With hybrid DFT (HSE06), we obtain for Cs2TeO3 (P321) a formation energy of -1.5 eV/atom.